First-principles data

Q: What does r2SCAN on r2SCAN+rVV10 geometries give for intact adsorbed Si(nPr)(OMe)3 on α-cristobalite SiO2(101) with OSiMe3 and OH coverages of 2.4 and 2.4 nm⁻² (coverage 0.61 per nm²) (remark: one of several forms of this termination)?
A: The shift of the vacuum level by the adsorbate (relative to the adsorbate-free surface) is -0.28 eV.